H-covered Si(001)-2×1, strained by +1.5% in its plane, neutral Sb atom on Si's site, 2.44 nm² cell / r2SCAN+rVV10 (remark: this method missed its lab check; a state is metallic, and so sensitive to the k-mesh) / segregation energy from the ninth atomic layer to the sixth atomic layer, negative if favorable: -0.02 eV / segregation energy from the ninth atomic layer to the top atomic layer, with that site's H gone to the gas as ½ H2 (negative if favourable): -1.16 eV
the second transition state in the aqueous cleavage of the Ge-Si bond of GeH(SiH3)(OH)-SiH3 (a cluster model of SiGe) by water (helped by NH3), 3 further explicit waters, etchant at 1 mol/L, associative path; at this point: Ge-Si breaks / B3LYP-D4/C-PCM / r(Ge–Si_leaving): 3.481 angstrom / abs(ν_imag): 34 1/cm
α-cristobalite SiO2(101) with 4.9 single silanols per nm², band of the O-H stretch of hydrogen-bonded OH bonded to Si (one mode per cell) at the reacting site after the step O-H* + Ir(EtCp)(cod) → O-Ir(cod)* + EtCpH (cod = 1,5-cyclooctadiene), 1.6 nm² cell / r2SCAN+rVV10 (remark: such values missed their lab check in r2SCAN+rVV10; the product may have lower forms; rough for a hydrogen-bonded group) / anharmonic frequency (Morse estimate): 3298 1/cm
bare Si(111), with adatoms and rest atoms (2×2), S atom (bonded to H and C, and to Si of the surface) of intact adsorbed EtSH, coverage 0.65 per nm² / HSE06 ΔSCF on r2SCAN+rVV10 geometries (remark: not checked against measurements; the real surface's full reconstruction is left out; at best metastable, as a reacted form is lower; less sure, as electrons probably drifted into a level that the hole pulls down) / ΔE_B(S 2p3/2) relative to S bound to H and C in C₂H₅SH(g): 0.27 eV
molybdenum disilicide (I4/mmm), vacancy-mediated migration of Ga, on Si's site, paired with a vacancy of Si / DFT-r2SCAN (remark: not checked against measurements; may not be converged with the cell's size) / solute–vacancy binding energy (positive = attractive): -0.18 eV
V_Ga close to the interface of Al2O3 on the Ga-terminated (001) face of GaAs, 9.0 Å into the GaAs from interface 2, the lower cation-terminated (001) face of GaAs against Al2O3, at a site bonded to 4 As, Fermi level at the VBM of GaAs, against α-Ga / HISS (remark: one site in one model; a hybrid's energy for a metal is a doubtful reference; not checked against measurements) / defect formation energy in charge state -1: 4.89 eV / defect formation energy in charge state -2: 5.48 eV / defect formation energy in charge state -3: 6.39 eV
a-In–Ga–Zn–O with cation ratio In:Ga:Zn = 1:2:1, In atom (with a share of the trapped electrons; neighbours O at 2.10, 2.19, 2.25 and 2.30 Å; nearest metal Ga at 2.67 Å; 1.52 Å from the defect) at an O vacancy with one H 3.5 Å away (charge -1; as H on metal; the missing O was bonded to 1 In and 2 Ga; the metals nearest to the vacant site are In at 1.5 Å, Ga at 1.7 Å, In at 2.6 Å, Ga at 2.9 Å and Ga at 3.2 Å) / DFT-r2SCAN (remark: a learned potential made the glass; metals trap two of the electrons, and in HSE06 such forms are almost never as stable as charge +1) / increase in s-electron count within the atomic sphere relative to the same atom without the defect: 0.08
Al(CH3)2 adsorbed on Al-terminated RuAl(100) precovered with 1.9 chd per nm², 1.61 nm² cell, chd: 1,3-cyclohexadiene / rev-vdW-DF2 (remark: the program warned about an electronic state) / shortest adsorbate-to-substrate Al–Ru bond distance: 2.53 angstrom / shortest adsorbate-surface Al-Al bond length: 2.61 angstrom / shortest adsorbate-to-substrate C–Al bond distance: 2.37 angstrom / longest Al–C bond in the adsorbed species: 2.10 angstrom / longest C–H bond in the adsorbed species: 1.11 angstrom
amorphous Ga-Zn oxide (Ga:Zn = 2:1), Ga atom (neighbours O at 1.89, 1.90, 2.08 and 2.12 Å; H at 1.63 Å; nearest metal Ga at 2.96 Å; 1.63 Å from the defect) at an O vacancy holding one H (charge -1; as H on metal; the missing O was bonded to 2 Ga and 1 Zn; nearest metals Ga at 1.6 Å, Zn at 1.8 Å, Ga at 3.1 Å, Zn at 3.4 Å and Ga at 3.5 Å) / LAK ΔSCF on r2SCAN geometries (remark: not checked against measurements; a learned potential made the glass; metals trap two of the electrons; without the cell's charged background, about 0.2 eV higher per unit of positive charge) / Ga 2p XPS binding energy shift vs. the mean over Ga atoms in the defect-free film: 0.25 eV
substitutional H at a site 3.0 Å below the Ru(10-10) surface, H sits at the side of the vacancy, whose formation is included / RPBE on rescaled rev-vdW-DF2 geometries (remark: the same calculation in rev-vdW-DF2 missed its lab check on pure metals) / energy to substitute H for Ru, with H from ½ H2(g) and Ru returned to Ru(s): 2.45 eV / segregation energy ΔE_seg referenced to a like site 4.6 Å beneath the surface (negative values favour this site): -0.01 eV
amorphous HfOF2 model, ligand transfer F* + SiCl2(CH3)2 → Cl* + SiFCl(CH3)2, which hands Cl to a top Hf atom (originally bonded to 6 F), 1.39 nm² cell / transition-state theory on RPBE//r2SCAN+rVV10 (remark: r2SCAN+rVV10 missed its lab check on barriers; one site of one small amorphous model; the barrier may be largely the molecule's release from another site) / log10 of the reaction rate per free site (s⁻¹) from the gas at 1 Torr and 150 °C: -13.3 / log10 of the reaction rate per free site (s⁻¹) from the gas at 1 Torr and 250 °C: -10.7 / log10 of the reaction rate per free site (s⁻¹) from the gas at 1 Torr and 350 °C: -9.0
subsurface interstitial O under the Si/Ti-terminated TiSi(210) surface, axes b < c < a, the most weakly bound atom of an adsorbed layer of 5.1 O atoms/nm² (5 per cell), with the others left on the surface, most stable site 2.15 to 4.3 Å deep / BEEF-vdW on rescaled rev-vdW-DF2 geometries (remark: the same calculation in rev-vdW-DF2 missed its lab check on pure metals) / energy relative to the O adatom: 2.09 eV